orthorhombic Mg2SrSe3 in Immm by r2SCAN+D3(BJ) → mean electron effective mass 0.20 electron masses
tetragonal BeMgGe2As4 in I-4 by HSE12s → mean electron effective mass 0.21 electron masses
monoclinic PbZrSr2O6 in Pm by LDA → mean electron effective mass 0.61 electron masses
tetragonal MgNaKTe2 in I-4m2 by r2SCAN → mean electron effective mass 0.23 electron masses
orthorhombic AlGa2PAs2 in Imm2 by r2SCAN → mean electron effective mass 0.12 electron masses
rhombohedral HgNa2Cs2Sb2 in R-3m by BLYP+D3(BJ) → mean electron effective mass 0.31 electron masses
monoclinic GaSeBr in P21/m by SCAN → mean electron effective mass 0.36 electron masses
monoclinic ZrMgK2S4 in P2/m by r2SCAN → mean electron effective mass 0.62 electron masses
Al5As3Se3 in Pmm2 by PBEsol → mean electron effective mass 0.30 electron masses
trigonal WAlScO6 in P312 by r2SCAN → mean electron effective mass 1.25 electron masses
rhombohedral NaRbO in R-3m by AM05 (remark: doubtful: it relaxed to a cell whose proportions differ from the given one's by over 8%) → mean electron effective mass 0.35 electron masses
tetragonal Ga3CuP2Se2 in P-4m2 by LDA → mean electron effective mass 0.06 electron masses
SnZn4SSe4 in R3m by HSE06 → mean electron effective mass 0.82 electron masses
rhombohedral ZnCd6S2Se5 in R3m by PBEsol → mean electron effective mass 0.07 electron masses
K2BaMoWO8 in R3m by optB86b-vdW (remark: doubtful) → mean electron effective mass 4.35 electron masses
InPO4 in I41/amd by r2SCAN → mean electron effective mass 0.36 electron masses
cubic Sr3AsCl3 in Pm-3m by r2SCAN → mean electron effective mass 0.44 electron masses
Cs2AgIrCl6 in Fm-3m by r2SCAN → mean electron effective mass 0.41 electron masses
LiCuGa2Se4 in I-42m by BLYP → mean electron effective mass 0.12 electron masses
orthorhombic CuRb2Br3Cl in Amm2 by MS-B86bl (remark: not the ground state; doubtful) → mean electron effective mass 1.57 electron masses
rhombohedral Sr2BN2Cl in R-3m by revTPSS → mean electron effective mass 0.42 electron masses
tetragonal CdCu2I4 in I-42m by GFN1-xTB (tight binding) → mean electron effective mass 0.33 electron masses
monoclinic Zn2Be2Te3Se in Pm by r2SCAN+D3(BJ)-ATM → mean electron effective mass 0.36 electron masses
Bi2STeSe in P2/m by MVS → mean electron effective mass 0.19 electron masses
tetragonal RbCsH2I4 in I422 by PBEsol (remark: doubtful) → mean electron effective mass 0.74 electron masses
monoclinic ZnCa2O2Br2 in C2/m by r2SCAN+D3(BJ)-ATM → mean electron effective mass 0.39 electron masses
rhombohedral SrGeS2 in R-3m by r2SCAN → mean electron effective mass 0.30 electron masses
rhombohedral AlZnScO4 in R3m by r2SCAN → mean electron effective mass 0.43 electron masses
PTeS2 in P1 by rVV10 → mean electron effective mass 0.36 electron masses
Ga2Se5 in I4/m by HSE06 → mean electron effective mass 0.24 electron masses
Pt2P3N in P21 by HSE06 → mean electron effective mass 0.44 electron masses
monoclinic LaScO3 in C2/c by PBEsol → mean electron effective mass 1.25 electron masses